Within PBEsol, Sc2Ti2O7 (space group C2/m) (+1.5% biaxial strain in the (010) plane, other dimensions held) (remark: doubtful) is found to have a hole mass (harmonic mean over directions) of 1.556 m_e. Within PBEsol, Ga2AlSbAs2 (space group Cm) (+2% biaxial strain in the (001) plane, other dimensions held) is found to have a hole mass (harmonic mean over directions) of 0.066 m_e, an energy relative to the unstrained cell of 8.789 meV/atom and a mean in-plane stress, positive in tension of 2.788 GPa. Within r²SCAN+rVV10, WMo3Te8 (space group Imm2) ((010)-plane biaxial strain: -1%) is found to have a hole mass (harmonic mean over directions) of 0.647 m_e. Within PBE, an atomically thin sheet of LaYGeI2 (both in-plane lattice constants changed by +0.75%) is found to have a hole mass (harmonic mean over directions) of 0.503 m_e, an energy relative to the unstrained cell of 0.793 meV/atom and a mean in-plane stress, positive in tension of 0.569 N/m. Hf2Zr3O10 (space group C2/m) (shear strain of +3% between the [001] and [010] directions) was studied in r2SCAN (remark: doubtful), where its hole mass (harmonic mean over directions) equals 0.712 m_e. Pb2ZrSnO6 (space group Amm2) (-2% biaxial strain in the (100) plane) was studied in PBEsol (remark: doubtful), where its hole mass (harmonic mean over directions) equals 0.652 m_e. Within PBEsol, ScGa2AlN4 (space group P-42m) ((001) biaxial strain, ε∥ = +1%, ε⊥ = 0) is found to have a hole mass (harmonic mean over directions) of 1.681 m_e, an energy relative to the unstrained cell of 2.652 meV/atom and a mean in-plane stress, positive in tension of 3.719 GPa. Within GFN1-xTB (tight binding), B5P3As2 (space group R3m) is found to have a hole mass (harmonic mean over directions) of 0.221 m_e, a shear modulus (Hill average) of 132.7 GPa, a Young's modulus (Hill average) of 312.3 GPa, an elastic constant C11 of 353.4 GPa and an elastic constant C12 of 73.37 GPa. CdZnC4N4S4 (space group I-4) (+1.2% uniaxial strain parallel to [001]) was studied in PBE, where its hole mass (harmonic mean over directions) equals 4.956 m_e. Within rVV10, an atomically thin sheet of BiSbSeTe2 is found to have a hole mass (harmonic mean over directions) of 0.329 m_e. An atomically thin sheet of SnTe (tin telluride) was studied in PBEsol (remark: doubtful), where its hole mass (harmonic mean over directions) equals 0.045 m_e. Within PBEsol, CsLiTa2O6 (space group P4/mmm) (remark: doubtful) is found to have a hole mass (harmonic mean over directions) of 0.980 m_e. WMoS4 (space group R3m) ((0001)-plane biaxial strain: +1%) was studied in PBE+D3(BJ), where its hole mass (harmonic mean over directions) equals 0.610 m_e, its energy relative to the unstrained cell equals 2.805 meV/atom and its mean in-plane stress, positive in tension equals 2.773 GPa. GeSi4C5 (space group R3m) was studied in GFN1-xTB (tight binding), where its hole mass (harmonic mean over directions) equals 1.042 m_e. Within TPSS, cubic perovskite lead metastannate (space group Pm-3m) (remark: doubtful) is found to have a hole mass (harmonic mean over directions) of 1.434 m_e. Within LDA, Ca2AsCl (space group P3m1) (remark: doubtful) is found to have a hole mass (harmonic mean over directions) of 0.998 m_e.